v2-sregTM gives Mn2Ge (001) (I4/mmm, #139) (12.3 Å thick film) a density of states within about 0.2 eV of the Fermi level of 0.507 states/eV per atom, a spin polarisation near the Fermi level of 15.73 % and a largest spin moment on one atom of 2.978 μB.
LDA gives Ni5As2 (010) (Ibam, #72) (11.2 Å thick film) a density of states within about 0.2 eV of the Fermi level of 0.688 states/eV per atom.